crystal & space group & method & enthalpy of formation [eV atom⁻¹] \\
\hline
Cu₈Li & I4/mmm, no. 139 & HSE06 & -0.01 \\